Simulation summary

[DFT (r2SCAN)] Al2 Ru1 Sc5 (space group Pbam, #55): real dielectric function ε_1(633 nm) = -1.2, ε_2 at 633 nm = 19
[DFT (r2SCAN)] Au2 Y1 (space group I4/mmm, #139): real dielectric function ε_1(633 nm) = 0.52, ε_2 at 633 nm = 21
[DFT (r2SCAN)] Pd2 Rh1 Sb1 (space group P4/mmm, #123): real dielectric function ε_1(633 nm) = 1.4, ε_2 at 633 nm = 31
[DFT (r2SCAN)] Ba2 In3 Mg1 (space group Cm, #8): real dielectric function ε_1(633 nm) = 0.94, ε_2 at 633 nm = 24
[DFT (r2SCAN)] Ga2 La2 Ni3 (space group Cmcm, #63): real dielectric function ε_1(633 nm) = -1.6, ε_2 at 633 nm = 21
[r²SCAN+rVV10] Au1 Sn1 Te1 (space group Pca2_1, #29): real dielectric function ε_1(633 nm) = 2.0, ε_2 at 633 nm = 27
[DFT (r2SCAN)] Ga2 Ir1 Y8 (space group C2/m, #12): real dielectric function ε_1(633 nm) = -1.4, ε_2 at 633 nm = 19
[r²SCAN+rVV10] Au1 Se1 Tl1 (space group Imma, #74): real dielectric function ε_1(633 nm) = 16, ε_2 at 633 nm = 8.8
[DFT (r2SCAN)] Ag1 Au3 Ga1 In1 (space group P2_1/m, #11): real dielectric function ε_1(633 nm) = -21, ε_2 at 633 nm = 17
[DFT (r2SCAN)] Cu3 Pd1 Ti8 (space group P4/mmm, #123): real dielectric function ε_1(633 nm) = -3.1, ε_2 at 633 nm = 32
[DFT (r2SCAN)] ScRhIn2 (space group Cmcm): real dielectric function ε_1(633 nm) = 3.7, ε_2 at 633 nm = 24
[DFT (r2SCAN)] In4 Rh1 Yb1 (space group Pmma, #51): real dielectric function ε_1(633 nm) = -2.5, ε_2 at 633 nm = 34
[DFT (r2SCAN)] Ca5 S8 Y3 (space group R-3m, #166): real dielectric function ε_1(633 nm) = 0.16, ε_2 at 633 nm = 0.85
[DFT (r2SCAN)] Al2 Ba1 Pd3 (space group P6/mmm, #191): real dielectric function ε_1(633 nm) = -9.5, ε_2 at 633 nm = 12
[DFT (r2SCAN)] Ba3Rh2Ga4 (space group C2/m): real dielectric function ε_1(633 nm) = -1.3, ε_2 at 633 nm = 14
[DFT (r2SCAN)] Ag3 Ca1 In3 Y2 (space group Amm2, #38): real dielectric function ε_1(633 nm) = -4.5, ε_2 at 633 nm = 19
[r²SCAN+rVV10] Sc1 Te5 Y4 (space group I4/m, #87): real dielectric function ε_1(633 nm) = -1.7, ε_2 at 633 nm = 3.2
[DFT (r2SCAN)] Cu2 Ga3 Hf2 (space group Cmcm, #63): real dielectric function ε_1(633 nm) = 5.7, ε_2 at 633 nm = 22
[DFT (r2SCAN)] C2 Er1 W1 (space group Pnma, #62): real dielectric function ε_1(633 nm) = 6.7, ε_2 at 633 nm = 19
[DFT (r2SCAN)] Ag1 Cr4 Mn1 S8 (space group F-43m, #216): real dielectric function ε_1(633 nm) = 11, ε_2 at 633 nm = 4.8
[r²SCAN+rVV10] AuBi2 (space group P-3m1): real dielectric function ε_1(633 nm) = -27, ε_2 at 633 nm = 22
[r²SCAN+rVV10] HgBi2 (space group C2/c): real dielectric function ε_1(633 nm) = -25, ε_2 at 633 nm = 10
[r²SCAN+rVV10] Cs1 I4 Sn1 (space group Cmcm, #63): real dielectric function ε_1(633 nm) = 5.2, ε_2 at 633 nm = 1.3
[DFT (r2SCAN)] Mg8 Ni2 Rh1 (space group C2/m, #12): real dielectric function ε_1(633 nm) = -3.8, ε_2 at 633 nm = 17